First-principles data

| Crystal | Symmetry | Case | Functional | Remark | Result |
|---|---|---|---|---|---|
| TiBaN₂ | P4/nmm, #129 | Hᵢ⁰ defect, 32 atoms per supercell | PBEsol | doubtful | net magnetic moment of the simulation cell (spin only) 0.144 μ_B; maximum site-projected spin moment 0.015 μ_B |
| InGa6N7 | R3 | C substituting for N (site 1 of 3), 1 in 14 | TASK | - | net magnetic moment of the simulation cell (spin only) 1 μ_B; maximum site-projected spin moment 0.296 μ_B |
| β′-molybdenum trioxide | P2₁/c, #14 | Lu_Mo defect (site 1 of 2), sublattice concentration 1/8 | BEEF-vdW | - | net magnetic moment of the simulation cell (spin only) 3 μ_B; maximum site-projected spin moment 0.693 μ_B |
| palmierite-type strontium orthovanadate | - | Na_Sr defect (10-fold site), sublattice concentration 1/6 | HSE06 | doubtful | net magnetic moment of the simulation cell (spin only) 0.500 μ_B; maximum site-projected spin moment 0.210 μ_B |
| In₂MgGeO₆ | R3, #146 | V_In⁰ defect (site 2 of 2), 40 atoms per supercell | PBEsol | - | net magnetic moment of the simulation cell (spin only) 3 μ_B; maximum site-projected spin moment 0.338 μ_B |
| Zn₇MgO₈ | R3m, #160 | Cu_Zn defect (site 1 of 7), sublattice concentration 1/21 | PBEsol | - | net magnetic moment of the simulation cell (spin only) 1 μ_B; maximum site-projected spin moment 0.546 μ_B |
| cubic lanthanum oxide | - | Cd_La defect (site 1 of 2), sublattice concentration 1/16 | r2SCAN | - | net magnetic moment of the simulation cell (spin only) 1 μ_B; maximum site-projected spin moment 0.139 μ_B |
| B4PAs2Sb | R3m | neutral As vacancy (site 1 of 2), 32-atom cell | r2SCAN | - | net magnetic moment of the simulation cell (spin only) 1 μ_B |
| In2GaN3 | P-4m2 | neutral In vacancy (site 2 of 3), 48-atom cell | N12 | - | net magnetic moment of the simulation cell (spin only) 3 μ_B; maximum site-projected spin moment 0.623 μ_B |
| FeCo2Ga | Fm-3m | Au substituting for Fe, 1 in 8 | TM | doubtful | net magnetic moment of the simulation cell (spin only) 38.24 μ_B |
| NiAs-type scandium monotelluride | - | Mn_Sc defect, sublattice concentration 1/18 | HSE06 | doubtful | net magnetic moment of the simulation cell (spin only) 4.184 μ_B |
| SnAlCuSe₄ | Imma, #74 | Ni_Cu defect, sublattice concentration 1/4 | r2SCAN+rVV10 | doubtful: the moment doesn't fit the electron count, so bands are partly filled on this k-mesh | net magnetic moment of the simulation cell (spin only) 1.137 μ_B; maximum site-projected spin moment 1.006 μ_B |
| aluminum tetraoxycarbide (Al₄CO₄) | Cmc2₁, #36 | Ni_Al defect (site 2 of 3), sublattice concentration 1/24 | MGGAC | - | net magnetic moment of the simulation cell (spin only) 3.014 μ_B; maximum site-projected spin moment 1.967 μ_B |
| Al₃P₂As | P2₁, #4 | Si_P defect (site 2 of 2), sublattice concentration 1/16 | SOGGA11 | doubtful | net magnetic moment of the simulation cell (spin only) 0.249 μ_B; maximum site-projected spin moment 0.033 μ_B |
| Sr3CaHf4O12 | Pm | Lu substituting for Hf (site 2 of 2), 1 in 8 | r2SCAN+rVV10 | - | net magnetic moment of the simulation cell (spin only) 0.963 μ_B; maximum site-projected spin moment 0.120 μ_B |
| Ba₇F₁₂Cl₂ | P-6, #174 | Se_Cl defect (18-fold site), sublattice concentration 1/4 | r2SCAN+D4 | - | net magnetic moment of the simulation cell (spin only) 1 μ_B; maximum site-projected spin moment 0.819 μ_B |
| Zn₅MgSSe₅ | Pm, #6 | P_Se defect (site 5 of 5), sublattice concentration 1/10 | r2SCAN+D3(BJ)-ATM | doubtful: the moment doesn't fit the electron count, so bands are partly filled on this k-mesh | net magnetic moment of the simulation cell (spin only) 0.554 μ_B; maximum site-projected spin moment 0.138 μ_B |
| Ruddlesden-Popper Ba2SnO4 | I4/mmm | Ge substituting for O (next to 1 Sn), 1 in 20 | r2SCAN | - | net magnetic moment of the simulation cell (spin only) 2 μ_B; maximum site-projected spin moment 0.721 μ_B |
| SrCaCu2F8 | I-4 | Ga substituting for Cu (site 2 of 2), 1 in 8 | PBEsol | - | net magnetic moment of the simulation cell (spin only) 6 μ_B; maximum site-projected spin moment 0.672 μ_B |
| Na2AcYSe4 | P2/m | neutral Se vacancy (next to 2 Ac, 3 Na and 1 Y), 32-atom cell | AK13 | - | net magnetic moment of the simulation cell (spin only) 0.003 μ_B |
| CaS₂O₆ | - | Na_Ca defect in a sheet, sublattice concentration 1/4 | PBEsol | - | net magnetic moment of the simulation cell (spin only) 1 μ_B; maximum site-projected spin moment 0.037 μ_B |
| Rb4KI5 | Immm | neutral Rb vacancy (site 2 of 2), 30-atom cell | PBEsol | doubtful | net magnetic moment of the simulation cell (spin only) 0.322 μ_B; maximum site-projected spin moment 0.047 μ_B |
| Ga₂In₅P₂As₅ | Cm, #8 | Pb_In defect (site 1 of 5), sublattice concentration 1/20 | HSE06 | doubtful | net magnetic moment of the simulation cell (spin only) 0.000 μ_B; maximum site-projected spin moment 0.000 μ_B |
| orthorhombic lanthanum tantalate | - | Pd_Ta defect, 12.5% Pd-doped | WC | - | net magnetic moment of the simulation cell (spin only) 1 μ_B |